We ran OFR2 on KPrS2 (space group R-3m, #166) and found that its mean density of states in a window of roughly ±0.2 eV centred on EF is 1.049 states/eV per atom, its mean Fermi speed is 0.755 10⁵ m/s, its electron spin polarization in an energy window around EF is 100 % and its largest local magnetic moment (spin contribution) is 1.847 μ_B.
We ran r²SCAN on Sr2ZnWO6 (space group I4/m) and found that its formation energy from the elements is -2.73 eV atom⁻¹.
We ran HSE06 on AgHS (space group Pmc2_1, #26) and found that its calculated direct gap Eg,dir is 2.397 eV and its reciprocal of the direction-averaged inverse hole effective mass is 0.658 m_e.
When 4H-ZnS (space group P63mc) (+0.5% biaxial strain in the (11-20) plane) is calculated with HSE06, the unit-cell edge length a is 3.847 angstrom, the c-axis lattice parameter is 12.61 angstrom, the density is 4.022 g/cm³, the mean nearest-neighbour distance is 2.352 angstrom, the shortest S nearest-neighbour distance is 2.352 angstrom and the maximum distance from S to its first-shell neighbors is 2.362 angstrom. In experiments on unstrained ZnS (4H, P63mc), a = 3.81, c = 12.46 Å. In experiments on unstrained ZnS (hexagonal, P63mc), the density is 4.09 g/cm³.
We ran AM05 on Fe3Co3PdNi5 (space group Pmm2, #25) and found that its magnetization M is 1.38 Bohr magnetons per atom.
We ran PBEsol on AgHF2 (space group P63/mmc) (+1.6% biaxial strain in the (0001) plane) and found that its average electron effective mass is 0.55 m_e.
We ran EAM (force field) on CoCu3Al (space group I4mm, #107) (remark: doubtful: the cell is unstable against strain in DFT) and found that its K0 is 110 GPa.
We ran SevenNet-0 (machine-learned potential) on PdAuSn (space group F-43m, #216) and found that its elastic stiffness constant C11 is 61.71 GPa, its elastic stiffness constant C12 is 94.33 GPa and its elastic stiffness constant C44 is -26.74 GPa.
We ran HSE06 on Ti2Pt2InSb (space group I-42d, #122) (biaxially strained by +2.4% in the (001) plane) and found that its V/N is 20.0 Å^3/atom.
When Pd3Al (space group I4/mmm, #139) is calculated with PET-MAD-S 1.6 (machine-learned potential), the isotropic shear modulus μ (Hill approximation) is 53.89 GPa, the E_VRH is 145.0 GPa, the structural energy difference relative to the Pm-3m form is -1.51 meV/atom, the Poisson's ratio (Voigt–Reuss–Hill average) is 0.345, the polycrystalline P-wave velocity is 4.799 km s⁻¹ and the polycrystalline shear wave velocity is 2.334 km s⁻¹.
When C4Cl4S3 (space group P-1, #2) is calculated with GW (G0W0@PBE), the calculated direct gap Eg,dir is 4.597 eV.
When Sb3P5O14 (space group P-1, #2) is calculated with GW (G0W0@PBEsol), the calculated bandgap is 4.68 eV.